Calculated properties

Si-O bond-breaking step in wet etching of SiO2 (modeled by the Si(OSiH3)2(OH)-OSiH3 cluster) by liquid water, associative mechanism, in pure water, 3 extra water molecules treated explicitly
functional: DLPNO-CCSD(T)/CBS//B3LYP-D4 plus ωB97M-V/SMD solvation
remark: this method missed its lab check
G_rel of the product complex (25 °C, reference: infinitely separated reactants): 32.0 kJ/mol

gaseous SiH2(CF3), name: dihydrido(trifluoromethyl)silicon
functional: CCSD(T)//ωB97X-D3(BJ)
adiabatic electron affinity: 2.24 eV

Cu atom inserted into amorphous ZrO2, total charge +2, sample mean over the set of cells
functional: r2SCAN+rVV10 on r2SCAN geometries
remark: not checked against measurements; a learned potential made the glass
migration barrier over 10 Å from the lowest-energy site: 2.74 eV

amorphous SiO2 with a surface OH density of 4.1 nm⁻², etch step (*O)SiF3 + COF2(g) → *OCOF + SiF4(g) (COF2 breaking the last Si-O back bond; once the site has reacted with 2 HF), reacting Si initially has nearest neighbors F at 1.56, 1.57 and 1.57 Å and O at 1.60 Å and loses its bond to the one at 1.60 Å, 1.45 nm² cell
functional: r2SCAN+rVV10
remark: one patch of a glass that a learned potential made; one site of one small amorphous model; the surface is metastable, as it has a lower form; charges from the smooth valence density
atoms-in-molecules charge on the reacting silicon atom in the transition structure: 3.29 e
atoms-in-molecules charge on the reacting oxygen atom in the transition structure: -1.40 e
atoms-in-molecules charge on the reacting carbon atom in the transition structure: 2.26 e
atoms-in-molecules charge on the reacting fluorine atom in the transition structure: -0.66 e

AlN(10-10), with one OH on each top Al and one H on each top N, after adsorbing 6.5 HCl per nm², removal of one surface atom as AlCl3(g), simulation cell with a 0.93 nm² cross-section parallel to the surface
functional: rev-vdW-DF2//r2SCAN+rVV10
remark: not checked against measurements; a rebuilt layer, which a real surface needn't reach; an upper bound; the starting surface has a lower form
removal energy at the easiest site found, with any ligands taken from the surface: 5.02 eV

Al(CH2CHCH2)(CH3)2* dissociation into Al(CH3)2* and CH2CHCH2* on the Al/Ir-terminated IrAl(110) surface
functional: RPBE//rev-vdW-DF2
E_a from the adsorbed reactant: 0.51 eV
E_TS − E(gas-phase reactant): -0.80 eV

CO2 on N/Ti-terminated TiN(100)
functional: detailed balance with unit sticking on optB88-vdW//rev-vdW-DF2
remark: the same calculation in rev-vdW-DF2 missed its lab check on binding energies
log10 of the desorption rate constant in s⁻¹ at 200 °C: 7.6
log10 of the desorption rate constant in s⁻¹ at 300 °C: 9.1
log10 of the desorption rate constant in s⁻¹ at 400 °C: 10.2

IGZO [P2/m], Si substitutional on Ga neighboring a N substitutional on O, Ga and Zn ordered in rows, charge 0, C1 symmetry, local vibrational mode: the 2nd highest of 4, mainly a stretch of O-Si
functional: r2SCAN meta-GGA
remark: its lab check passed, but had no case like this
isotopic shift Δν in the harmonic approximation (³⁰Si relative to ²⁸Si at the Si atom of the defect): -9.0 1/cm
ν_harm(¹⁵N) − ν_harm(¹⁴N) for isotopic substitution of the defect N: -1.3 1/cm
harmonic wavenumber shift Δν for ¹⁸O-for-¹⁶O substitution at one oxygen atom 1.66 Å from the defect's silicon: -22.1 1/cm

clean Ru(0001), HfCl4 adsorbed on a full inhibitor layer of thiophene (bound by thiophene → C4H4S*; 2.5 per nm²), less one molecule per cell,, A = 1.57 nm², P = 10 Pa
functional: transition-state theory on r2SCAN+rVV10
remark: not checked against measurements; with estimated vibrations
log10 θ_mol,eq (fractional, non-reactive) at 250 °C: 0.0

wz-AlN:Ca,Si with 8.33% Ca and 8.33% Si as percentages of all cation sites, (0001) monodomain film, in-plane biaxial strain 0%, a single quasi-random Al40Ca4Si4N48 configuration
functional: r2SCAN meta-GGA
remark: not checked against measurements
piezoelectric constant e33: 1.46 C/m2
piezoelectric constant e31: -0.51 C/m2
piezoelectric constant e15: -0.35 C/m2
e31,f: -0.99 C/m2

Si_S defect in a free-standing 2H-MoS2 monolayer
functional: HSE06 hybrid DFT
remark: such sites, shapes and spins missed their lab check
net spin magnetic moment (q = 0): 0.0 μB
nearest-neighbor Si–Mo distance in charge state 0: 2.35 Å
Si Bader charge, charge state 0: 0.49 e
net spin magnetic moment (q = -1): 1 μB
nearest-neighbor Si–Mo distance in charge state -1: 2.45 Å
Si Bader charge, charge state -1: 0.26 e

gas-phase reaction Hf(CH3)2Cp2 + C6H5OH → Hf(OC6H5)(CH3)2Cp + CpH, second reactant: a molecular model of a phenolic hydroxyl; surface modeled: an oxidised carbon mask, or a resist
functional: ωB97X-D3(BJ)
activation entropy ΔS‡ at 298 K and 1 bar for the singlet pathway from isolated reactants: -184.0 J/(mol K)
ΔE_ZPE (singlet TS minus separated reactants): -13.7 kJ/mol

cubic indium oxide, O monovacancy neighboring a C substitutional on O, charge +1, spin 1/2, about C1 symmetry, nucleus: In with 1 C at 2.11 Å and 4 O at 2.11 to 2.26 Å, 2.11 Å from the atom with the most spin
functional: r2SCAN on HSE06 geometries
remark: this charge is never the stable one
¹¹⁵In nuclear quadrupole coupling constant: -435 MHz
N↑ − N↓ in the atom's Voronoi cell: -0.006 electrons

amorphous Al2O3 with 7.2 OH per nm², reaction Ta(NMe2)5 → Ta(NMe2)4* + NMe2* (Ta(NMe2)5 = pentakis(dimethylamido)tantalum), 1.11 nm² cell
functional: optB88-vdW//r2SCAN+rVV10
remark: r2SCAN+rVV10 missed its lab check on barriers; a higher saddle may lie on the way; a lower path may exist; crowded by its periodic images; includes a rearrangement of the surface; one patch of a glass that a learned potential made; other bonds change too; the slab has a lower form
activation barrier from the adsorbed state: 2.86 eV

AlH(CH3)2Cl adsorbed on Al/Co-terminated CoAl(110)
functional: optB88-vdW//rev-vdW-DF2
remark: the same calculation in rev-vdW-DF2 missed its lab check; some starts fell apart, so it may be short-lived
ΔE_form (ref. Al(s), CH4(g), HCl(g), H2(g)): -1.95 eV

Si2Cl6 on Si-terminated CoSi2(111) with 2.7 Co atoms per nm² preadsorbed, 1.12 nm² of surface per periodic cell
functional: rev-vdW-DF2
remark: this method missed its lab check on clean surfaces; it binds differently on the clean surface
E_ads − E_ads(clean surface), positive if weaker: -0.60 eV

clean W(110), reaction HfCp(NMe2)3 → Hf(C5H5)(NMe2)2* + NMe2* (HfCp(NMe2)3 = (cyclopentadienyl)tris(dimethylamido)hafnium) at a full inhibitor layer of isopropanol (bound by iPrOH → C3H7O* + ½ H2; 4.0 per nm²), less one molecule per cell,, A = 1.48 nm², P = 10 Pa
functional: transition-state theory on rev-vdW-DF2//r2SCAN+rVV10
remark: not checked against measurements; a product has no bond to the surface, and might desorb; an unconfirmed saddle; the inhibitors move aside, over an unknown barrier; the product can fall back, so it assumes a further step that takes 1 s; with estimated vibrations
log10(r_net / s⁻¹) per site at 150 °C, competing reactions neglected: -30.8
log10(r_net / s⁻¹) per site at 250 °C, competing reactions neglected: -28.6
log10(r_net / s⁻¹) per site at 350 °C, competing reactions neglected: -27.2

the gas-phase dissociation ZrF4(NCMe) → ZrF4 + MeCN, NCMe: acetonitrile
functional: r2SCAN-D4//ωB97X-D3(BJ)
remark: not checked against measurements
bond dissociation energy at 0 K: 0.75 eV

Rh(C2H5)(PF3)2* + H* → Rh(PF3)2* + C2H6* step on the (111) surface of Rh
functional: optB88-vdW//rev-vdW-DF2
remark: the same calculation in rev-vdW-DF2 missed its lab check
E_act vs. separately adsorbed reactants: 0.71 eV

ZnO(0001) (wurtzite, hydroxylated, 5.6 bridging OH/nm²), Cl atom (bonded to Mo, and to Zn of the surface; Cl-Mo 2.48 Å, Cl-surface Zn 2.42 Å) of intact adsorbed MoO2Cl2, coverage 0.92 × 10¹⁴ cm⁻²
functional: HSE06 ΔSCF on r2SCAN+rVV10 geometries
remark: its lab check passed, but had no case like this; the slab has an unscreened polarization field; partly dissociated, with a bond stretched by over 18%; the slab's own field lowers the top's lines by roughly 0.2 eV against the substrate's; a bond of the surface opens
chlorine 2p3/2 ionisation energy referred to the adsorbate-free surface's vacuum level after calibration against a single measured line: 202.50 eV

amorphous indium gallium oxide with an atomic In:Ga ratio of 1:2, In atom (with a share of the trapped electrons; neighbours O at 2.14, 2.24, 2.37, 2.41 and 2.47 Å; nearest metal In at 2.72 Å; 2.52 Å from the defect) at an O vacancy holding one H (charge -1; as H on metal; the missing O was bonded to 2 In and 2 Ga; nearest metals Ga at 1.9 Å, Ga at 2.4 Å, In at 2.5 Å, In at 2.6 Å and In at 2.7 Å)
functional: HSE06 ΔSCF on r2SCAN geometries
remark: not checked against measurements; a learned potential made the glass; metals trap two of the electrons, and in HSE06 such forms are almost never as stable as charge +1; without the cell's charged background, about 0.2 eV higher per unit of positive charge
In 3d XPS binding energy shift vs. the mean over In atoms in the defect-free film: 0.05 eV

Y-doped wurtzite Al0.75Sc0.25N with Y on 16.7% of cation sites, (0001) growth plane, +2% biaxial strain, disorder represented by a single quasi-random Al28Sc12Y8N48 supercell
functional: r2SCAN meta-GGA
remark: not checked against measurements
v_L along c at constant D: 7.92 km s⁻¹

gaseous CH2FBr⁺, doublet, cation of: bromofluoromethane
functional: ωB97X-D3(BJ)
Hirshfeld charge on C: 0.14 e
Hirshfeld charge on each H atom: 0.12 e
Hirshfeld charge on F: 0.00 e
Hirshfeld charge on Br: 0.62 e
integrated spin density on the C atom (Hirshfeld partitioning): 0.04
Hirshfeld spin population per H atom: 0.02

amorphous In-Ga oxide (In:Ga = 2:1), O atom (neighbours In at 2.13 Å (which has 6 O), In at 2.16 Å (6 O), In at 2.17 Å (6 O), In at 2.35 Å (6 O); 2.87 Å from the defect) at interstitial H (charge -1; as H on metal; nearest metals In at 1.8 Å, In at 2.2 Å, In at 2.5 Å, In at 3.0 Å and In at 3.2 Å)
functional: HSE06 on r2SCAN geometries
remark: such values missed their lab check; a learned potential made the glass; usually not the lowest form at this charge; includes a lasting rearrangement of the glass
nuclear quadrupole coupling constant C_Q of ¹⁷O: 2.56 MHz
electric field gradient asymmetry parameter: 0.88

SiC [P63mc], single Shockley stacking fault (4,2) on (0001), 6H polytype, Zhdanov numbers counted towards the Si face, with 10×10²⁰ free holes per cm³
functional: LDA on r2SCAN geometries
remark: not checked against measurements
fault energy per unit area: 2.5 mJ/m²

bilayer of GaSe-type Ga2SSe (Se-Ga-Ga-S from the bottom) on H-MoTe2 sliding from AbA BaaB to AbA CbbC stacking, anion positions in capital letters, lowest plane first, strained to remove the lattice mismatch
functional: r2SCAN+rVV10
remark: not checked against measurements
interlayer binding energy (in AbA BaaB stacking): 18.15 meV/Å²
sliding barrier (out of AbA BaaB stacking): 21.76 meV per unit cell
sliding barrier per area (out of AbA BaaB stacking): 1.939 meV/Å²
sliding barrier (out of AbA CbbC stacking): 6.17 meV per unit cell

gallium nitride, F substitutional on N, charge state 0, off-center F resembling a vacancy-interstitial pair, defect density 1e20 cm⁻³, RTA at 300 K
functional: r2SCAN + T-matrix and Boltzmann transport
remark: this method missed its lab check; rough, as an atom is too loosely held to be harmonic
cut-off frequency below which phonon modes account for 50% of the lattice heat conduction: 3.2 THz
mean free path below which phonons carry 50% of the heat: 88 nm

amorphous phase of In-Ga-Zn-O with 2:1:2 cation stoichiometry, O atom (bonded to 1 In, 1 Ga and 2 Zn; to 1 In, 1 Ga and 1 Zn without the defect; 3.46 Å from the defect) at an O vacancy holding one H (charge +1; as H on metal; the missing O was bonded to 1 In and 2 Ga; nearest metals Ga at 2.1 Å, Ga at 2.4 Å, In at 2.7 Å, Zn at 3.2 Å and Zn at 3.2 Å)
functional: r2SCAN meta-GGA
remark: such values missed their lab check; a learned potential made the glass
nuclear quadrupole coupling constant C_Q of ¹⁷O: 4.52 MHz
electric field gradient asymmetry parameter: 0.69

the aqueous cleavage of the Si-Si bond of SiH-Si across the dimer of a nine-atom cage cut from Si(100) and capped with H (a cluster model of silicon) by HF2⁻, 3 further explicit waters, etchant at 1 mol/L, associative path
functional: r2SCAN-D4/SMD//B3LYP-D4
remark: this method missed its lab check; no saddle was found, so a constrained structure stands in for it
Gibbs free energy of TS2 (Si–Si bond cleavage) relative to the separated reactants at 25 °C: 76.4 kJ/mol

surface reaction CHOH_ads → COH_ads + H_ads on single-crystal Ir(111)
functional: RPBE//rev-vdW-DF2
E_a from the adsorbed reactant: 0.46 eV

Cd_B defect in a freestanding h-BN monolayer
functional: rev-vdW-DF2
remark: the electrons may not be bound; the conduction band edge is a weakly bound state; such values missed their lab check
double acceptor level (−2/−1) below E_c: -1.40 eV

gas-phase dissociative electron attachment e⁻ + Ge(hmds) → Ge + hmds⁻, hmds: bis(trimethylsilyl)amido
functional: B2GP-PLYP-D3(BJ)//ωB97X-D3(BJ)
remark: not checked against measurements; an atom's spin-orbit lowering may be too small
0 K thermochemical threshold energy: 1.32 eV